Simulation summary

Formula & System & Theory & Remark & Mean reaction energy per molecule [eV] & Reaction energy of putting back the most weakly held molecule [eV] \\
\hline
bare RuO$_2$(110) surface & full inhibitor layer of aniline (bound by aniline → C6H6N* + H*), inhibitor coverage 1.7 nm⁻² (molecules), 1.18 nm² cell & r2SCAN+rVV10 & this method missed its lab check on layers' densities and losses; another form of the layer is likelier & -2.35 & -2.32 \\
amorphous Al$_2$O$_3$ with 7.2 OH/nm² & full inhibitor layer of ethanol (bound by EtOH + OH* → C2H5O* + H2O), inhibitor coverage 5.4 nm⁻² (molecules), 1.11 nm² cell & rev-vdW-DF2//r2SCAN+rVV10 & r2SCAN+rVV10 missed its lab check on layers' densities and losses; one patch of a glass that a learned potential made; the slab has a lower form & -0.05 & 0.10 \\